{"compound": "MnAl", "space_group": "Pm-3m", "system": "spins tetrahedral", "method": "r²SCAN", "remark": "doubtful", "energy relative to the solution from a ferromagnetic initial guess [meV per Mn atom]": -0.618}